Computed values

compound; space group; method; result
FeCsAsF6; C2; r2SCAN+U; average on-site plus induced spin moment μ_s per Fe 4 μB
PaCoAl; P-62m; r²SCAN; "plasma energy 2.39 eV; Fermi-surface rms average of v_F 2.59 ×10⁵ m/s; ρ_0λ product 25.8 ×10⁻¹⁶ Ω m²; lowest plasma frequency ω_p 1.98 eV; maximum plasma frequency 3.06 eV; ρλ product along the best axis 15.3 ×10⁻¹⁶ Ω m²"
CoNiRh4Ga2; P4/mmm; r²SCAN; average volume per atom 13.1 Å³ per atom
barium indium chromium fluoride (BaInCrF6); P3m1; r2SCAN+U; "magnitude of e²qQ/h at the In site 16.5 MHz; highest In NQR frequency 2.75 MHz; principal EFG component V_zz at the Cr site 0.74 ×10²¹ V/m²; electric field gradient asymmetry η at the chromium nucleus 0.00; magnitude of e²qQ/h at the Cr site 2.69 MHz; highest Cr NQR frequency 1.35 MHz"
lanthanum cobalt arsenide (La6CoAs2); Pmc21; r2SCAN+rVV10; formation energy per atom -0.76 eV per atom
Y-In-Bi compound Y5In2Bi2; Cmce; r2SCAN+rVV10; net spin moment 0.11 μB per atom
lead manganese plutonium oxide (PbMnPuO6); P-31c; r²SCAN; "local magnetic moment on Mn 2.44 μB; local magnetic moment on Pu 2.14 μB"
Au4In3Sn; I4/mmm; r²SCAN; average volume per atom 23.0 Å³ per atom
Ti-Ta-Mn-Rh compound TiTaMnRh; P4mm; r²SCAN; "Fermi-level density of states g(E_F) in the presence of SOC 0.76 per eV per atom; atomisation energy per atom including spin-orbit effects 5.58 eV per atom"
strontium palladium silicide (Sr2Pd12Si7); P-6; r²SCAN; "width of the photon-energy range with hyperbolic dispersion 0.00 eV; average interband ε₂ between 800 and 2500 nm 45"
magnesium rhodium boride (Mg2Rh12B7); P-6; r²SCAN; "interband ε_2 at 3 eV 13; interband ε_2 at 5 eV 8.9"
zirconium indium antimonide (Zr6InSb2); P-62m; r²SCAN; "Re ε_r at 633 nm wavelength -5.5; ε″(633 nm) 20"